Calculated properties

## Li2AgVS4 [P-42m]
DFT-r2SCAN results
ρ_calc: 2.40 g/cc
E_hull (compound itself excluded from the hull): -10 meV/atom
cohesion energy: 3.82 eV per atom

## Au₂La [P6/mmm, #191], non-spin-polarized
DFT-r2SCAN results
ρ_calc: 12.14 g/cc
cohesion energy: 4.48 eV per atom
DOS(E_F): 0.72 per eV per atom

## Bi₃Pd₃Y₂Lu [I4̄m2, #119]
r2SCAN+rVV10 results
ρ_calc: 9.87 g/cc
E_hull (compound itself excluded from the hull): 1 meV/atom
cohesion energy: 4.83 eV per atom

## ScS [P63/mmc]
DFT-r2SCAN results
ρ_calc: 3.55 g/cc
cohesion energy: 5.55 eV per atom
DOS(E_F): 0.536 per eV per atom
lab value: ScS (Fm-3m): density 3.66 g/cm³ (x-ray)

## Tl₂SeO₃ (thallium(I) selenite) [Cm, #8]
DFT-r2SCAN results
ρ_calc: 7.03 g/cc
E_hull (compound itself excluded from the hull): 7 meV/atom
cohesion energy: 3.43 eV per atom

## Sn₂PbIF₅ [Cm, #8]
DFT-PBE results
ρ_calc: 5.42 g/cc
E_hull (compound itself excluded from the hull): 12 meV/atom
cohesion energy: 3.83 eV per atom

## Ti2Ni5Pt [Cmcm]
DFT-r2SCAN results
ρ_calc: 10.02 g/cc
DOS(E_F): 0.162 per eV per atom

## ScB2 [I41/amd], no spin
DFT-r2SCAN results
ρ_calc: 3.68 g/cc
cohesion energy: 6.25 eV per atom
DOS(E_F): 0.297 per eV per atom
lab value: ScB2 (hexagonal, P6/mmm): density 3.67 g/cm³ (theoretical density)

## InAg₄Gd [P6₃mc, #186]
DFT-r2SCAN results
ρ_calc: 9.63 g/cc
cohesion energy: 3.21 eV per atom
DOS(E_F): 0.121 per eV per atom

## NiBe (nickel beryllide) [Pm3̄m, #221]
DFT-r2SCAN results
ρ_calc: 6.48 g/cc
cohesion energy: 4.69 eV per atom
DOS(E_F): 0.535 per eV per atom
lab value: density 6.25 g/cm³ (B2)

## NaLiSi2O5 [C2221]
DFT-r2SCAN results
ρ_calc: 2.59 g/cc
E_hull (compound itself excluded from the hull): 47 meV/atom
cohesion energy: 5.64 eV per atom

## Ga₄Pt₉Mn₆ [P4/mmm, #123]
DFT-r2SCAN results
ρ_calc: 13.62 g/cc
cohesion energy: 4.99 eV per atom
DOS(E_F): 0.227 per eV per atom

## AuMg₃ [I4̄, #82]
DFT-r2SCAN results
ρ_calc: 5.52 g/cc
E_hull (compound itself excluded from the hull): 36 meV/atom
cohesion energy: 2.54 eV per atom
DOS(E_F): 0.36 per eV per atom

## SrMgCu [Pnma]
DFT-PBE results
ρ_calc: 3.73 g/cc
cohesion energy: 2.30 eV per atom
DOS(E_F): 0.66 per eV per atom

## SmZnThN3 [R3m]
DFT-r2SCAN results
ρ_calc: 7.70 g/cc
E_hull (compound itself excluded from the hull): 31 meV/atom

## V₂Ba₂Na₃Se₈ [P1, #1]
DFT-r2SCAN results
ρ_calc: 4.04 g/cc
E_hull (compound itself excluded from the hull): 58 meV/atom
cohesion energy: 3.79 eV per atom